{"formula": "LiThSi", "sg": "P-62m", "xc": "r2SCAN", "density [g/cm³]": 6.81, "energy above competing phases [meV/atom]": 53, "cohesive energy [eV/atom]": 4.54, "states at Fermi level [per eV per atom]": 0.58}
{"formula": "Al4C3", "sg": "Fd-3m", "xc": "HSE06", "calculated least direct gap [eV]": 1.89, "density [g/cm³]": 3.07, "energy above competing phases [meV/atom]": -175, "measured": "Al4C3 (D71, R-3m): density 2.95 g/cm³"}